When CaWO4 (space group I41/a) is calculated with DSH, the calculated electronic band gap is 7.37 eV.